Simulation summary

| Crystal | Symmetry | Case | Theory | Result |
|---|---|---|---|---|
| TaNbC2 | P-6m2 | +3% uniaxial strain along [11-20] | PBE | DOS within ~0.2 eV of EF 0.441 states/eV per atom; average Fermi velocity 5.986 10⁵ m/s; longitudinal stress in uniaxial tension (+) or compression (−) 2.817 GPa |
| Si₂GeSn | Pmma, orthorhombic | - | LDA | DOS within ~0.2 eV of EF 0.119 states/eV per atom |
| FeCo₂PtNi₄ | P4̄m2, tetragonal | - | r2SCAN+rVV10 | DOS within ~0.2 eV of EF 0.759 states/eV per atom; degree of spin polarisation around EF -60.18 %; maximum spin magnetic moment on a single atom 2.988 Bohr magnetons |
| hcp Zr | - | - | PBE | DOS within ~0.2 eV of EF 1.002 states/eV per atom; average Fermi velocity 3.377 10⁵ m/s |
| ZrSnSe₄ | - | 2D form | PBE+SOC | DOS within ~0.2 eV of EF 0.198 states/eV per atom |
| TiReS2Se2 | - | sheet | PBEsol+SOC | DOS within ~0.2 eV of EF 0.339 states/eV per atom |
| Pd₃Ag₃Sn₂ | P4mm, tetragonal | at a pressure of 10 GPa | PBE | DOS within ~0.2 eV of EF 0.357 states/eV per atom |
| RhCd₂ | P4/mmm, tetragonal | (001) in-plane biaxial strain of +0.8% | PBEsol | DOS within ~0.2 eV of EF 0.380 states/eV per atom; average Fermi velocity 7.148 10⁵ m/s; ΔE vs. the undeformed cell 0.888 meV atom⁻¹; direction-averaged in-plane stress σip (positive for tension) 1.158 GPa |
| Ag₂NiSn | Fm3̄m, cubic | - | r2SCAN | DOS within ~0.2 eV of EF 0.482 states/eV per atom; average Fermi velocity 6.850 10⁵ m/s |
| NbMo | Cmmm | +1.5% shear strain between [010] and [100] | TPSS | DOS within ~0.2 eV of EF 0.638 states/eV per atom; average Fermi velocity 7.461 10⁵ m/s |
| SiC | P63/mmc | -2% uniaxial strain along [11-20] | PW91 | DOS within ~0.2 eV of EF 0.112 states/eV per atom |
| TaCr₃VN₅ | Cm, monoclinic | +2.4% axial strain in the [010] direction | PBEsol | DOS within ~0.2 eV of EF 0.717 states/eV per atom; ΔE vs. the undeformed cell 8.478 meV atom⁻¹; longitudinal stress in uniaxial tension (+) or compression (−) 13.07 GPa |